Computed values

Crystal, System, Functional, Remark, log10 of the rate constant (s⁻¹) from the adsorbed state at 150 °C, log10 of the rate constant (s⁻¹) from the adsorbed state at 250 °C, log10 of the rate constant (s⁻¹) from the adsorbed state at 350 °C
bare anatase TiO2(101), "ligand transfer O* + Hacac → O-H* + acac*, which hands acac to a top Ti atom (originally bonded to 5 O), lateral cell area of 1.55 nm²", transition-state theory on r2SCAN+rVV10, not checked against measurements; a lower path may exist, 9.6, 10.3, 10.7